Task: estimate the r²SCAN result for monoclinic AuYO2 (No. 13).
Answer: crystallographic density Dx 8.29 g/cm^3, E_compound − E_competing phases 127 meV atom⁻¹ and cohesive energy per atom 5.68 eV/atom

Q: What does r²SCAN give for Ti2GeN (P63/mmc)?
A: The E_f is -1.30 eV/atom.

Q: What does r²SCAN give for Ca6FeN5 (R3c)?
A: The volume is 17.4 A^3/atom.

Task: estimate the r²SCAN result for hexagonal Ir2Sr3O8 (No. 190).
Answer: shear elastic modulus 53 GPa and Young's modulus 137 GPa

Q: What does Boltzmann equation in PET-MAD, on a structure that the potential relaxed and DFT didn't give for monoclinic HgCsSbTe3 (No. 9) (temperature: 300)?
A: The average lattice thermal conductivity at 300 K from the Boltzmann transport equation with a machine-learned potential is 0.35 W m-1 K-1, the lattice contribution to the thermal conductivity at 300 K, maximum over all directions (Boltzmann transport, machine-learnt potential) is 0.44 W m-1 K-1, the lattice thermal conductivity along the least conductive direction at 300 K (BTE, machine-learned potential) is 0.23 W m-1 K-1, the ratio of largest to smallest principal lattice thermal conductivity at 300 K from the phonon Boltzmann equation with a machine-learnt potential is 1.90, the average isotopically pure lattice thermal conductivity at 300 K (BTE, machine-learning potential) is 0.35 W m-1 K-1 and the mean relative phonon linewidth at 300 K (BTE, machine-learning potential) is 6.50 %.

Task: estimate the r²SCAN result for hexagonal Hg5Ba (No. 191).
Answer: crystallographic density Dx 11.05 g/cm^3, E_compound − E_competing phases 68 meV atom⁻¹, cohesive energy per atom 1.03 eV/atom and density of states at the Fermi energy 0.51 per eV per atom

Task: estimate the r2SCAN+rVV10 result for a (0001)-oriented surface of rhombohedral ScBr3 (No. 167) (remark: may be polar).
Answer: surface formation energy 1.05 J m-2

Task: estimate the r²SCAN result for trigonal PdRb4 (No. 164).
Answer: E_f 0.07 eV/atom

Q: What does r²SCAN give for Y3GeSi5 (P-62m)?
A: The crystallographic density Dx is 4.54 g/cm^3, the E_compound − E_competing phases is 122 meV atom⁻¹, the cohesive energy per atom is 4.93 eV/atom and the density of states at the Fermi energy is 0.61 per eV per atom.

Q: What does r²SCAN give for monoclinic Al4GeO8 (No. 12)?
A: The crystallographic density Dx is 3.99 g/cm^3, the E_compound − E_competing phases is 16 meV atom⁻¹ and the cohesive energy per atom is 6.11 eV/atom.
When Al4GeO8 (phase not stated) is measured, the density is 3.63 g/cm³.

Q: What does r²SCAN give for monoclinic Be8Ni4Co (No. 12)?
A: The E_f is -0.35 eV/atom.

Q: What does HSE06 give for CsRb2Ta3O6(BO3)2 (Amm2)?
A: The theoretical min. direct gap is 4.33 eV and the theoretical Eg^SOC is 4.08 eV.

Q: What does r²SCAN give for orthorhombic Sn3TiO8 (No. 71)?
A: The E_f is -2.21 eV/atom.

Task: estimate the r2SCAN, Reuss's bound at 300 K result for tetragonal GaBeBO4 (No. 82).
Answer: BR (300 K, r2SCAN) 166.2 GPa

Task: estimate the r²SCAN result for GdAu3O6 (R-3) (remark: the magnetic order is undecided).
Answer: maximum on-site magnetic moment 6.85 μ_B, volume magnetization μ0M 0.57 T and E(lowest non-FM order) − E(FM) 0.0 meV per magnetic atom

Q: What does r²SCAN give for a (001)-oriented surface of tetragonal Sc4BiSi2O4 (No. 139)?
A: The surface formation energy is 0.87 J m-2.

Task: estimate the HSE06 result for AgAu2NbTe4 (P-42m).
Answer: theoretical VBM–CBM gap 1.47 eV

Q: What does r²SCAN give for orthorhombic IrRe8W (No. 38)?
A: The magnetic moment per atom is 0.00 μ_B/atom.

Task: estimate the r2SCAN+rVV10 result for monoclinic CaGeTe2 (No. 6).
Answer: E_f -0.95 eV/atom

Task: estimate the HSE06 result for trigonal Al4ZnP4S (No. 156) (remark: or more).
Answer: me* (HSE06, heaviest direction) 50 mₑ

Q: What does r²SCAN give for a (100)-oriented surface of tetragonal BeTe (No. 136)?
A: The E_vac − E_VBM is 5.67 eV.

Task: estimate the r²SCAN result for Sr2La3Nb3O14 (P21).
Answer: volume 14.6 A^3/atom

Task: estimate the phonons alone in r2SCAN, at 300 K result for YCuSn (P63mc).
Answer: electron mean free path λ at 300 K (r2SCAN) 33.8 nm

Task: estimate the TASK result for monoclinic Ca6As2Se3 (No. 12).
Answer: theoretical direct–fundamental bandgap difference (TASK) 0.33 eV